- PbBi (P4/mmm), -3% biaxial strain in the (110) plane, other dimensions held: DFT-PBE density of states within about 0.2 eV of the Fermi energy 0.514 states/eV per atom, mean Fermi velocity ⟨vF⟩ 11.26 10⁵ m/s, avg. in-plane stress (+ = tension) -3.277 GPa
- B2 AuCd, +1% biaxial strain in the (110) plane: r2SCAN+rVV10 density of states within about 0.2 eV of the Fermi energy 0.238 states/eV per atom, mean Fermi velocity ⟨vF⟩ 15.71 10⁵ m/s
- RuRhAl2 (Fm-3m): DFT-PBEsol density of states within about 0.2 eV of the Fermi energy 0.288 states/eV per atom, mean Fermi velocity ⟨vF⟩ 7.902 10⁵ m/s, GH 127.4 GPa, E_Hill 320.0 GPa, C11 392.2 GPa, C12 130.9 GPa
- ordered CGe₀.₅Si₀.₅ (C2/m, no. 12): DFT-PBE density of states within about 0.2 eV of the Fermi energy 0.159 states/eV per atom
- PtCoO2 (R-3m), -1.5% biaxial strain in the (0001) plane: optB88-vdW (remark: doubtful) density of states within about 0.2 eV of the Fermi energy 0.200 states/eV per atom
- KYPt2P2 (Pmm2): DFT-r2SCAN density of states within about 0.2 eV of the Fermi energy 0.357 states/eV per atom
- TiSnTe4 (P2/m), +1% uniaxial strain along [010]: LDA (VWN) density of states within about 0.2 eV of the Fermi energy 0.561 states/eV per atom
- Ag2PdH4 (I4/mmm): DFT-r2SCAN density of states within about 0.2 eV of the Fermi energy 0.031 states/eV per atom
- TiSi (Cmmm), +2% uniaxial strain along [001], other dimensions held: DFT-PBE density of states within about 0.2 eV of the Fermi energy 0.570 states/eV per atom, mean Fermi velocity ⟨vF⟩ 4.629 10⁵ m/s
- HfSi (Cmmm): DFT-PBE density of states within about 0.2 eV of the Fermi energy 0.468 states/eV per atom, mean Fermi velocity ⟨vF⟩ 4.993 10⁵ m/s
- gamma-PtBi₂, -3% biaxial strain in the (0001) plane: DFT-PBEsol density of states within about 0.2 eV of the Fermi energy 0.346 states/eV per atom
- PdTe₂ (P-3m1, no. 164): DFT-PBE density of states within about 0.2 eV of the Fermi energy 0.502 states/eV per atom, mean Fermi velocity ⟨vF⟩ 6.211 10⁵ m/s
- hexagonal ReB₂, +2% uniaxial strain along [1-100]: DFT-r2SCAN density of states within about 0.2 eV of the Fermi energy 0.197 states/eV per atom, strain energy 6.874 meV per atom, axial stress under uniaxial loading (tensile positive) 11.89 GPa
- ordered Hf₀.₂Zr₀.₈N (I4/m, no. 87), -1.5% uniaxial strain along [001]: DFT-PBEsol density of states within about 0.2 eV of the Fermi energy 0.310 states/eV per atom, strain energy 5.335 meV per atom, axial stress under uniaxial loading (tensile positive) -9.661 GPa
- YRu₃Si₂ (P6/mmm, no. 191), -1.5% biaxial strain in the (11-20) plane, other dimensions held: DFT (LDA) density of states within about 0.2 eV of the Fermi energy 0.862 states/eV per atom, strain energy 10.54 meV per atom, avg. in-plane stress (+ = tension) -7.831 GPa
- RuFeAl2 (P4/mmm), at 4 GPa: DFT-PBE density of states within about 0.2 eV of the Fermi energy 0.909 states/eV per atom, mean Fermi velocity ⟨vF⟩ 3.564 10⁵ m/s, degree of spin polarisation around EF -46.98 %